First-principles data

When Mg$_2$ZrRh in I4/mmm is calculated with DFT (PBEsol), the elastic modulus C$_{33}$ is 109.9 GPa, the elastic modulus C$_{44}$ is 54.99 GPa, the Poisson's ratio ν$_H$ in the Hill approximation is 0.265, the longitudinal wave speed c$_L$ in a polycrystal is 5.120 km/s, the shear sound speed (polycrystalline) is 2.895 km/s and the elastic Debye temperature θ$_D$ is 358.8 K. When Mg2PtSn in P4/mmm is calculated with vdW-DF2, the elastic modulus C$_{33}$ is 51.94 GPa, the elastic modulus C$_{44}$ is 0.86 GPa, the Poisson's ratio ν$_H$ in the Hill approximation is 0.449, the longitudinal wave speed c$_L$ in a polycrystal is 2.784 km/s, the shear sound speed (polycrystalline) is 0.847 km/s and the elastic Debye temperature θ$_D$ is 103.1 K. When CaScSb in I4/mmm is calculated with DFT (PBEsol), the elastic modulus C$_{33}$ is 103.6 GPa, the elastic modulus C$_{44}$ is 28.07 GPa, the Poisson's ratio ν$_H$ in the Hill approximation is 0.259, the longitudinal wave speed c$_L$ in a polycrystal is 4.653 km/s, the shear sound speed (polycrystalline) is 2.655 km/s and the elastic Debye temperature θ$_D$ is 293.9 K. We ran DFT (PBEsol) on Cs$_2$NiCl$_5$ in I4mm and found that its elastic modulus C$_{33}$ is 18.82 GPa, its elastic modulus C$_{44}$ is 7.49 GPa, its largest atomic spin magnetic moment is 0.646 Bohr magnetons, its Poisson's ratio ν$_H$ in the Hill approximation is 0.281, its longitudinal wave speed c$_L$ in a polycrystal is 2.429 km/s and its shear sound speed (polycrystalline) is 1.341 km/s. We ran DFT (PBEsol) on K2PtI4 in P4/mmm and found that its elastic modulus C$_{33}$ is 15.98 GPa, its elastic modulus C$_{44}$ is 4.39 GPa, its highest Γ-point phonon frequency of the simulation cell is 190.4 cm⁻¹, its Poisson's ratio ν$_H$ in the Hill approximation is 0.273, its longitudinal wave speed c$_L$ in a polycrystal is 1.942 km/s and its shear sound speed (polycrystalline) is 1.085 km/s. We ran DFT (PBEsol) on Ca$_3$Cu$_7$Mg$_2$ in R$\bar{3}$m and found that its elastic modulus C$_{33}$ is 119.8 GPa, its elastic modulus C$_{44}$ is 23.78 GPa, its highest Γ-point phonon frequency of the simulation cell is 281.8 cm⁻¹, its Poisson's ratio ν$_H$ in the Hill approximation is 0.341, its longitudinal wave speed c$_L$ in a polycrystal is 4.472 km/s and its shear sound speed (polycrystalline) is 2.195 km/s. We ran DFT (PBEsol) on Sc$_4$ZnC$_2$Bi in P$\bar{6}$m2 and found that its elastic modulus C$_{33}$ is 128.4 GPa, its elastic modulus C$_{44}$ is 28.58 GPa, its Poisson's ratio ν$_H$ in the Hill approximation is 0.285, its longitudinal wave speed c$_L$ in a polycrystal is 5.082 km/s, its shear sound speed (polycrystalline) is 2.785 km/s and its elastic Debye temperature θ$_D$ is 355.6 K. When Rh2CuAl3 in P4/mmm is calculated with DFT (PBEsol), the elastic modulus C$_{33}$ is 250.8 GPa, the elastic modulus C$_{44}$ is 117.9 GPa, the Poisson's ratio ν$_H$ in the Hill approximation is 0.276, the longitudinal wave speed c$_L$ in a polycrystal is 6.443 km/s, the shear sound speed (polycrystalline) is 3.586 km/s and the elastic Debye temperature θ$_D$ is 504.9 K. We ran DFT (PBEsol) on Sc$_4$RuCo in I422 and found that its elastic modulus C$_{33}$ is 169.4 GPa, its elastic modulus C$_{44}$ is 9.89 GPa, its Poisson's ratio ν$_H$ in the Hill approximation is 0.387, its longitudinal wave speed c$_L$ in a polycrystal is 5.071 km/s, its shear sound speed (polycrystalline) is 2.180 km/s and its elastic Debye temperature θ$_D$ is 276.9 K. We ran DFT (PBEsol) on SrIr$_2$CuGa$_4$ in R$\bar{3}$m and found that its elastic modulus C$_{33}$ is 102.1 GPa, its elastic modulus C$_{44}$ is 32.43 GPa, its Poisson's ratio ν$_H$ in the Hill approximation is 0.356, its longitudinal wave speed c$_L$ in a polycrystal is 3.651 km/s, its shear sound speed (polycrystalline) is 1.727 km/s and its elastic Debye temperature θ$_D$ is 222.6 K. When IrGa$_4$Al in I4/mcm is calculated with r2SCAN meta-GGA, the elastic modulus C$_{33}$ is 254.8 GPa, the elastic modulus C$_{44}$ is 14.12 GPa and the Poisson's ratio ν$_H$ in the Hill approximation is 0.357. We ran DFT (PBEsol) on Sc$_4$RuZnGa$_2$ in R$\bar{3}$m and found that its elastic modulus C$_{33}$ is 215.2 GPa, its elastic modulus C$_{44}$ is 39.57 GPa, its Poisson's ratio ν$_H$ in the Hill approximation is 0.298, its longitudinal wave speed c$_L$ in a polycrystal is 5.372 km/s, its shear sound speed (polycrystalline) is 2.882 km/s and its elastic Debye temperature θ$_D$ is 369.6 K.